First-principles data

isolated neutral Pt–Hg diatomic system, lowest-energy electronic solution found, head-on encounter, energy as ECM by scalar-relativistic r2SCAN (remark: not checked against measurements; lacks spin-orbit coupling, which matters here) -> distance of closest approach r0 at E = 1 eV 2.095 Å, distance of closest approach r0 at E = 3 eV 1.979 Å, distance of closest approach r0 at E = 10 eV 1.786 Å, distance of closest approach r0 at E = 30 eV 1.564 Å, distance of closest approach r0 at E = 100 eV 1.294 Å
a-InGaZnO4, O atom (of a hydroxyl; neighbours Ga at 1.97 Å (which has 5 O), In at 2.15 Å (6 O); H at 0.975 Å; 0.98 Å from the defect) at interstitial H (charge -1; as a hydroxyl; nearest metals Zn at 2.2 Å, Zn at 2.3 Å, Ga at 2.4 Å, In at 2.7 Å and In at 3.0 Å) by DFT-r2SCAN (remark: not checked against measurements; a learned potential made the glass; it may ionize in a larger cell; metals trap two of the electrons, and in HSE06 such forms are almost never as stable as charge +1; includes a lasting rearrangement of the glass; without the cell's charged background, about 0.2 eV higher per unit of positive charge; with the core hole its sign may differ) -> initial-state ΔBE(O 1s) vs. the O mean in the defect-free film 0.87 eV, initial-state chemical shift of the O 1s XPS binding energy from the same atom's defect-free value 0.30 eV
α-Si3N4, substitutional yttrium on the silicon site, at the 6c position, 4 × N at ⟨d⟩ = 1.74 Å by r2SCAN with HSE06 band edges (remark: this method missed its lab check on levels) -> zero-phonon line (ZPL) for electron capture at q = 0 4.35 eV, relaxation energy for electron capture in charge state 0 1.56 eV, PL FWHM (300 K, electron capture, initial charge 0) 0.83 eV
reaction Ru(cyclo[C(CHCH3)CHCHCHCH])* → Ru* + cyclo[C(CHCH3)CHCHCHCH]* on Ru/Si-terminated CsCl-type RuSi(110) by rev-vdW-DF2 (remark: this method puts whole depositions too far uphill) -> reaction energy E_rxn, non-interacting separate adsorbates 1.42 eV
Al(CH3)3F(ads) → Al(CH3)2F(ads) + CH3(ads) on Ru(0001) by r2SCAN+rVV10//rev-vdW-DF2 (remark: the same calculation in rev-vdW-DF2 missed its lab check; a bond is so stretched that an adsorbate may be little more than its pieces; a pose with a barely broken bond is lower; a reactant or product has no intact minimum) -> transition-state energy relative to the adsorbed reactant 0.02 eV
the reaction (Cp)* → cyclo[CCHCHCHCH]* + H* on Co/Si-terminated CoSi(100) by harmonic transition-state theory on rev-vdW-DF2 (remark: this method missed its lab check on barriers; the barrier may be too low, as DFT didn't follow the whole path) -> log10 k_fwd (s⁻¹) at 200 °C 2.5, log10 k_fwd (s⁻¹) at 300 °C 4.3, log10 k_fwd (s⁻¹) at 400 °C 5.6, log10 of the reverse rate constant in s⁻¹ at 300 °C, per site at unit coverages 7.0
clean W(110) surface, inhibitor layer of (diethylamino)trimethylsilane (bound by SiMe3(NEt2) → SiC7H18N* + ½ H2), 1.48 nm² of surface per supercell by rev-vdW-DF2//r2SCAN+rVV10 (remark: r2SCAN+rVV10 missed its lab check on layers' densities and losses) -> differential adsorption reaction energy per molecule, 0 → 0.7 molecules/nm² (negative = exothermic) -1.26 eV, differential adsorption reaction energy per molecule, 0.7 → 1.3 molecules/nm² (negative = exothermic) -1.06 eV, differential adsorption reaction energy per molecule, 1.3 → 2 molecules/nm² (negative = exothermic) -0.94 eV
In-Zn-O in the amorphous phase (In:Zn at. ratio 1:3), O atom (bonded to 4 Zn; to 1 In and 3 Zn without the defect; 3.47 Å from the defect) at an O vacancy (charge 0; the missing O was bonded to 2 In and 2 Zn; nearest metals In at 1.7 Å, Zn at 2.3 Å, In at 2.5 Å, Zn at 2.6 Å and Zn at 3.1 Å) by LAK on r2SCAN geometries (remark: such values missed their lab check; a learned potential made the glass; it may ionize in a larger cell; includes a lasting rearrangement of the glass) -> ¹⁷O quadrupole coupling constant (C_Q) -2.04 MHz
adsorbed Mo(CO)6 on hydroxylated anatase-TiO2(001), 4.7 terminal OH/nm², non-dissociative adsorption, θ = 0.78 nm⁻² by rev-vdW-DF2//r2SCAN+rVV10 (remark: not checked against measurements; the real surface's reconstruction is left out) -> electronic adsorption energy ΔE_ads, exothermic negative -0.43 eV
gas-phase ion-pair formation e⁻ + Rh(Me-amd)(CO) → Rh(CO)⁺ + Me-amd⁻ + e⁻, Me-amd: N,N'-dimethylacetamidinato by PBE0-D3(BJ)//ωB97X-D3(BJ) (remark: not checked against measurements) -> thermodynamic threshold (T = 0 K) 9.32 eV
Ge [Fd-3m], in tension along [100], other stresses relaxed by DFT-r2SCAN -> length of the most stretched Ge–Ge bond at 0% tensile strain 2.460 Å, length of the most stretched Ge–Ge bond at 1% tensile strain 2.464 Å, length of the most stretched Ge–Ge bond at 2.5% tensile strain 2.471 Å, length of the most stretched Ge–Ge bond at 5% tensile strain 2.483 Å, length of the most stretched Ge–Ge bond at 7.5% tensile strain 2.498 Å, length of the most stretched Ge–Ge bond at 10% tensile strain 2.514 Å
B–N hydrolysis (cluster: B(OH)2-NHSiH3, model for: SiBN, reagent and solvent: water), 3 additional explicit water molecules, pure water, associative mechanism by ωB97M-V/C-PCM//B3LYP-D4 (remark: this method missed its lab check; the change with temperature is unreliable) -> base-10 logarithm of the per-bond Eyring rate (s⁻¹) in neat water at 80 °C -2.1, base-10 logarithm of the per-bond Eyring rate (s⁻¹) in neat water at 160 °C -1.1
tetragonal Al3 Nb1 [I4/mmm], substitutional nickel on the aluminum site, Al 4d site, D0_22 structure by RPBE (remark: not checked against measurements) -> defect formation energy relative to the lowest-energy Ni site at the Al-rich limit where a native defect becomes spontaneous 1.56 eV, defect formation energy relative to the lowest-energy Ni site at the Nb-rich limit where a native defect becomes spontaneous 0.00 eV, relative formation energy of Ni (most stable site = 0) at chemical potentials midway between the two limits 0.00 eV
gas-phase reaction [ZnCl(NMe2)]2 → 2 ZnCl(NMe2) by a collision-limit estimate on PBE0-D3(BJ) (remark: not checked against measurements) -> log10 of the upper limit to the high-pressure-limit rate constant (s⁻¹) at 200 °C 0.8, log10 of the upper limit to the high-pressure-limit rate constant (s⁻¹) at 300 °C 4.1, log10 of the upper limit to the high-pressure-limit rate constant (s⁻¹) at 400 °C 6.4
wurtzite ZnO with Si on 2.08% of the cation sites and compensating vacancies on 2.08% of the cation sites, stress-free, one quasi-random Zn46SiO48 cell by DFT-r2SCAN (remark: not checked against measurements) -> squared thickness-mode coupling factor k_t² 7.7 %
shorted MFM capacitor with a Pca21 HfO2(001) ferroelectric layer and LaNiO3(001) electrodes (LaO termination), 8 cation planes thick, cubic perovskite LaNiO3 strained to fit the film, abrupt single-domain model, polarization counted from cubic fluorite, at the interface that the polarization points away from by r2SCAN+rVV10 (remark: not checked against measurements; the electrode is strained by up to 6.6%; an electrode reconstructed) -> surface density of contacts between the film's Hf and the electrode's O 3.8 per nm², d_min(Hf_film–O_electrode) 2.09 Å, mean contact distance d(Hf_film–O_electrode) 2.09 Å, surface density of contacts between the film's O and the electrode's La 15.3 per nm², d_min(O_film–La_electrode) 2.40 Å, mean contact distance d(O_film–La_electrode) 2.44 Å
C adatom layer on the (111) face of iridium, slab area 1.03 × 10⁻¹⁴ cm² per cell by rev-vdW-DF2 -> surface work function at 11.6 adsorbates/nm² 6.17 eV, average Bader charge per adsorbate at a coverage of 11.6 nm⁻² -0.33 e, surface work function at 12.6 adsorbates/nm² 6.24 eV, average Bader charge per adsorbate at a coverage of 12.6 nm⁻² -0.31 e
OH-terminated amorphous Al2O3 (7.2 OH nm⁻²), O atom (bonded to Mo) of intact adsorbed MoOCl4, θ = 0.90 nm⁻² by r2SCAN on r2SCAN+rVV10 geometries (remark: one small patch, and a learned potential made the glass; the surface is metastable, as it has a lower form; less sure, as electrons probably drifted into a level that the hole pulls down) -> QTAIM charge of O in the presence of the core hole, including the hole's charge -0.46 e, change in adsorbate Bader electron population from the ground state to the core-hole state (overestimates electron transfer) 0.27
hydroxylated α-cristobalite SiO2(101) with 4.9 single silanols per nm², reaction O-H* + ZrCp(NMe2)3 → O-Zr(C5H5)(NMe2)2* + HNMe2 (first ligand exchange), slab model with a 1.63 nm² lateral cell by ωB97M-V//r2SCAN+rVV10 (remark: not checked against measurements) -> pre-reaction adsorption energy, negative when bound -1.11 eV, energy change on going from the separated reactants to the separated products -1.62 eV, energy of reaction from isolated reactants to isolated products, at the best site identified -1.87 eV, reaction energy ΔE, separated reactants → adsorbed products (before desorption) -1.60 eV, E_des (product) -0.02 eV
the aqueous cleavage of the Si-O bond of SiF-O at a corner of the cage Si4O6, whose other corners bear H (a cluster model of SiO2) by HF with H3O⁺, 3 further explicit waters, etchant at 1 mol/L, its parts already together, associative path by PBE0-D3(BJ)/SMD//B3LYP-D4 (remark: this method missed its lab check) -> ΔGRC relative to isolated reactants (T = 25 °C) 33.2 kJ mol⁻¹, activation free energy ΔG‡ from the isolated reactants to TS1 at 25 °C (H transfer with formation of the Si-F bond) 49.2 kJ mol⁻¹, ΔG(INT) vs. separated reactants (adduct, 25 °C) 28.9 kJ mol⁻¹, relative Gibbs energy of the post-reaction complex (25 °C, separated reactants as zero) -55.3 kJ mol⁻¹
isolated neutral Cr–Zr diatomic system, lowest-energy electronic solution found, head-on encounter, energy as ECM by scalar-relativistic ωB97M-V (remark: not checked against measurements) -> distance of closest approach r0 at E = 1 eV 1.701 Å, distance of closest approach r0 at E = 3 eV 1.591 Å, distance of closest approach r0 at E = 10 eV 1.416 Å, distance of closest approach r0 at E = 30 eV 1.229 Å, distance of closest approach r0 at E = 100 eV 1.002 Å, distance of closest approach r0 at E = 300 eV 0.799 Å
reaction (Cp)* → CHCHCHCHCH* on Ni-terminated δ-Ni2Si(100) (axes b < a < c) by harmonic transition-state theory on RPBE//rev-vdW-DF2 -> log10 k_fwd (s⁻¹) at 200 °C 0.4, log10 k_fwd (s⁻¹) at 300 °C 2.4, log10 k_fwd (s⁻¹) at 400 °C 3.9, log10 of the reverse rate constant in s⁻¹ at 300 °C 11.2
second TS in the aqueous Al-O bond-breaking reaction between HCl and the Al(OH)F(H2O)-OAl(OH)2(H2O) cluster model of Al2O3, 3 further explicit waters, etchant at 1 mol/L, its parts already together, a path on which the metal first binds the new group; at this point: Al-O breaks by B3LYP-D4/C-PCM -> length of the Al–O bond to the leaving group 3.215 Å, magnitude of the imaginary vibrational frequency 43 cm^-1
gas-phase protolysis MoH2Cp2 + HCl → MoHCp2Cl + H2 by transition-state theory with Eckart tunneling on ωB97M-V//ωB97X-D3(BJ) (remark: this method missed its lab check on rates) -> high-pressure-limit log₁₀(reaction efficiency per collision) at 100 °C -18.3, high-pressure-limit log₁₀(reaction efficiency per collision) at 200 °C -15.2, high-pressure-limit log₁₀(reaction efficiency per collision) at 300 °C -13.1, high-pressure-limit log₁₀(reaction efficiency per collision) at 400 °C -11.6